Calculated properties

| Formula | Symmetry | System | Method | Calculated band gap [eV] | expt. |
|---|---|---|---|---|---|
| Pd | Fm-3m | (001) surface, 17.6 Å film | rVV10 | 0.00 | bulk Pd (Fm-3m): band gap = 0 eV (a metal, no gap) |
| CdZnCl2Br2 | Cm | - | PBE+D3(BJ) | 3.07 | - |
| low cristobalite (silicon(IV) oxide) | - | (001) face, 5.3 Å slab | HSE06@PBE | 5.24 | bulk SiO2 (amorphous, fused silica): band gap = 9.0 eV (298 K) |
| cubic tripotassium antimonide | Fm3̄m, no. 225 | - | PBE | 0.88 | band gap = 1.4 eV (cubic, p-type) |
| cubic SnRbCsBr₆ | F4̄3m, no. 216 | - | HSE06 | 2.46 | - |
| InAl2P3 | P3m1 | (11-20) surface, 6.0 Å film | GLLB-SC | 1.71 | - |
| rhombohedral InLiRbCsCl₆ | R3m, no. 160 | - | PBEsol+D3(BJ) | 3.27 | - |
| orthorhombic SnGeS₂ | Pmc2₁, no. 26 | ultrathin sheet, 1-layer slab | rVV10 | 1.52 | - |